| Crystal | Symmetry | System | Method | Remark | Result |
|---|---|---|---|---|---|
| amorphous InGaZnO4 | - | O atom (bonded to 3 In and 1 Zn; 2.61 Å from the defect) at an O vacancy holding two H (charge 0; as two H on metals; the missing O was bonded to 2 In, 1 Ga and 1 Zn; nearest metals Ga at 2.1 Å, In at 2.2 Å, Zn at 2.3 Å, In at 2.5 Å and Zn at 3.2 Å) | HSE06 on r2SCAN geometries | such values missed their lab check; a learned potential made the glass; the sign means little, as η is near 1 | ¹⁷O C_Q 1.40 MHz |
| beta-silicon nitride | P63/m | V_N–V_Si pair, ground-state configuration in each charge state | HSE06 | not checked against measurements | (0/1-) defect level above the top of the valence band 1.25 eV; pressure coefficient of ε(0/-1) − EV -86 meV/GPa; pressure dependence of the (0/-1) level depth below EC, d(EC − ET)/dP 100 meV/GPa |
| a shorted capacitor of wurtzite Al0.67Sc0.33N (0001) between Mo(110) electrodes | - | 10 cation planes thick, ordered alloy with zigzag chains of the rarer cation, bcc Mo strained to fit the film, abrupt single-domain model | RPBE on r2SCAN+rVV10 geometries | not checked against measurements | out-of-plane internal field E_int in the film (positive if parallel to the polarization) 1.7 MV/cm |
| strontium-doped Hf0.5Zr0.5O2, monoclinic P21/c polymorph, 3.12% cation-site substitution, 1.56% of O sites vacant as compensation | - | zero stress, one Zr16Hf15SrO63 special quasirandom structure (SQS) | HSE06 | - | mean static k value at fixed strain 18.3; lowest principal static dielectric constant at constant strain 15.6; intermediate principal low-frequency dielectric constant at constant strain, ionic plus electronic 19.1; ε_max^S (static, largest principal value) 20.3 |